rock-salt SnSb (Fm-3m), As dopant on a Sn site, substitution level 1/16 by r2SCAN -> electronic density of states near the Fermi level (within about 0.4 eV) 0.427 states/eV per atom
CoAuZn2(110) slab (P4/mmm), 4.4 Å thick by PBE -> net spin moment 0.36 μB per atom